First-principles data

compound & symmetry & functional & calculated band gap E$_g$ [eV] \\
\hline
trigonal GaAlSeS$_2$ & P$\bar{3}$m1 & HSE06 hybrid DFT & 2.83 \\